DFT results

Within r2SCAN+rVV10, orthorhombic Sr$_{6}$I$_{7}$Br$_{5}$ (space group Amm2, no. 38) is found to have an avg. Bader charge (Sr) of 1.58 e, an avg. Bader charge (I) of -0.77 e and an avg. Bader charge (Br) of -0.81 e.
monoclinic Zr$_{3}$GaAl$_{3}$ (space group C2/m, no. 12) was studied in r2SCAN, where its plasma frequency equals 2.64 eV, its v$_{F}$,rms equals 3.43 ×10⁵ m/s, its ρλ equals 25.7 ×10⁻¹⁶ Ω m², its minimum plasma energy ħω_p equals 2.49 eV, its maximum Drude plasma frequency equals 2.79 eV and its resistivity–mean free path product along the best axis equals 23.5 ×10⁻¹⁶ Ω m².
Within r2SCAN, tetragonal La$_{2}$Cu$_{2}$O$_{5}$ (space group P4$_{2}$/m, no. 84) is found to have a m$_{e}$* in the ab plane of 26 m_0 and an electron effective mass along the c axis of 3.4 m_0.
Within r2SCAN, hexagonal LuFe$_{6}$Sn$_{6}$ (space group P6/mmm, no. 191) is found to have an elastic stiffness C11 of 202 GPa, an elastic stiffness C12 of 61.3 GPa, an elastic stiffness C13 of 42.7 GPa, an elastic stiffness C33 of 253 GPa and an elastic stiffness C44 of 47.6 GPa.
triclinic C$_{15}$H$_{12}$N$_{4}$O (space group P-1, no. 2) was studied in r2SCAN + SOC, where its spin splitting of the valence band equals 0.00 meV, its spin-splitting parameter α of the valence band equals 0.00 eV Å, its conduction-electron spin splitting equals 0.00 meV and its conduction band spin splitting parameter α$_{c}$ equals 0.00 eV Å.
La4AuSn (space group P21/m) was studied in r2SCAN, where its minimum La–Au interatomic distance equals 2.94 Å, its minimum La–La interatomic distance equals 3.26 Å and its minimum La–Sn interatomic distance equals 3.34 Å.
tetragonal WNi$_{2}$Cu (space group P4/mmm, no. 123) was studied in r2SCAN, where its W 5d PDOS per atom integrated over occupied states equals 5.1, its occupied W 5d band centre relative to E$_{F}$ equals -3.29 eV, its Ni 3d PDOS per atom integrated over occupied states equals 8.8, its occupied Ni 3d band centre relative to E$_{F}$ equals -2.06 eV, its Cu 3d PDOS per atom integrated over occupied states equals 9.8 and its occupied Cu 3d band centre relative to E$_{F}$ equals -2.76 eV.
monoclinic C$_{4}$H$_{7}$I$_{2}$NS$_{2}$ (space group Cc, no. 9) was studied in r2SCAN+rVV10, where its mean Bader basin volume V$_{Bader}$ of C equals 8.8 Å3, its mean Bader basin volume V$_{Bader}$ of H equals 6.1 Å3, its mean Bader basin volume V$_{Bader}$ of N equals 10.5 Å3, its mean Bader basin volume V$_{Bader}$ of S equals 27.4 Å3 and its mean Bader basin volume V$_{Bader}$ of I equals 45.8 Å3.
GeSeS (space group Pmm2) was studied in r2SCAN+rVV10 shifted to the HSE06 gap, where its real part of the refractive index for E ∥ a at 589 nm equals 2.45, its n (E ∥ b, λ = 589 nm) equals 2.87 and its refractive index along the c axis at 589 nm equals 2.73.
Sr2CoPdO6 (space group P-1) was studied in r2SCAN+U, where its Weiss temperature equals -75 K.
monoclinic Na$_{3}$Ca$_{2}$TaO$_{6}$ (space group C2/m, no. 12) was studied in r2SCAN, where its electron effective mass m* equals 1.20 m_0.
Ba2Pd3Sn4Ge (space group P-4m2) was studied in r2SCAN, where its hyperbolic window width equals 0.00 eV and its mean imaginary dielectric constant ε₂ due to interband transitions at wavelengths of 800 to 2500 nm equals 40.